Calculated properties

| crystal | symmetry | system | functional | remark | result |
|---|---|---|---|---|---|
| amorphous Nb2O5 | - | one Ne atom, at one cell's lowest site, centred 2.61 Å from the nearest atom of the undisturbed glass, closest contact Ne to O 2.67 Å | r²SCAN+rVV10 | not checked against measurements; a learned potential made the glass | E(host + dissolved gas) − E(host) − E(free gas) -0.10 eV; zero-point energy correction to the solution energy 0.02 eV |
| amorphous hydrogenated silicon carbonitride (a-SiCN:H) containing 39 at.% hydrogen (Si36N22C28H54 model) | - | one Ne atom, deepest energy well in a single cell, centered 2.54 Å from the closest atom of the undisturbed matrix, with a closest contact of 2.55 Å between Ne and H | rev-vdW-DF2 on r²SCAN+rVV10 geometries | not checked against measurements; the glass is a bond-switching model | E(host + dissolved gas) − E(host) − E(free gas) -0.10 eV |
| trigonal Al3Ni2 | P-3m1 | bound C–vacancy pair, with the vacancy on the Ni site,, C coordination: 4 Al, incl. E_f(V_Ni) vs. elemental Ni, C source: CH4, H2 released | RPBE on rescaled r²SCAN geometries | not checked against measurements | solution energy E_sol excluding zero-point energy 5.14 eV; ZPE-corrected solution energy (ZPE from r2SCAN) 4.56 eV |
| cubic scandium trialuminide (Al3Sc) | Pm-3m | Si substitutional on Sc | r²SCAN | not checked against measurements | dissolution energy of Si with elemental bulk Si and Sc as reference states 3.58 eV |
| organosilicate glass (SiCOH) with one methyl group to each Si (modelled as Si22C22O33H66) | - | one He atom, at one cell's lowest site, centred 2.4 Å from the nearest atom of the undisturbed glass, closest contact He to H 2.50 Å | PBE0-D3(BJ) on r²SCAN+rVV10 geometries | not checked against measurements; the glass is a bond-switching model | E(host + dissolved gas) − E(host) − E(free gas) -0.04 eV |
| one extra Cs atom in 7% F fluorosilicate glass (SiOF) | - | q = +1, midgap Fermi level, mean over the most stable site in each supercell | PBEsol on r²SCAN geometries | not checked against measurements; the glass is a bond-switching model | heat of solution relative to bulk Cs -2.56 eV; solution energy (atomic Cs reference) -3.34 eV |
| tetragonal titanium trialuminide (TiAl3) | I4/mmm | Mg substitutional on Ti | PBEsol on r²SCAN geometries | not checked against measurements | dissolution energy of Mg with elemental bulk Mg and Ti as reference states 2.06 eV |
| tetragonal moly disilicide (MoSi2) | I4/mmm | Cu substitutional on Si, Δμi ≤ 0 and vacancy E_f ≥ 0 as the only bounds on the rich limits, no limits from other compounds | PBEsol on r²SCAN geometries | not checked against measurements; may not be converged with the cell's size | Cu impurity formation energy in the Mo-rich limit, referenced to bulk Cu 0.62 eV; Cu impurity formation energy in the Si-rich limit, referenced to bulk Cu 1.52 eV |